DFT results

HSE06-D3(BJ)//r²SCAN+rVV10 run on amorphous SiO2 with 4.1 OH per nm², Mo(CO)6 adsorbed on a full inhibitor layer of 2,2,6,6-tetramethyl-3,5-heptanedione (enol) (bound by Hthd + OH* → C11H19O2* + H2O; 1.4 per nm²), 1.45 nm² cell (remark: not checked against measurements; one patch of a glass that a learned potential made; the reference layer relaxed to a lower form; the slab has a lower form) finished: molecular adsorption energy (negative if bound) = -0.59 eV